Calculated properties

Formula & Case & Theory & Remark & Result \\
\hline
N on O's site in amorphous In-Ga-Zn oxide (In:Ga:Zn = 1:2:1) & at an O site originally bonded to Zn at 1.93 Å, Zn at 1.94 Å, Zn at 2.01 Å, Ga at 2.02 Å & HISS & a learned potential made the glass; not checked against measurements, and a related check on crystals missed; one site in one model & (1-/1+) transition level below the conduction band 1.39 eV; (1-/1+) transition level above the valence band 2.11 eV \\
c-boron nitride & As at the B position & HSE06 & - & 300 K emission peak width (FWHM) for capture of a VBM hole by the +1 charge state 0.90 eV \\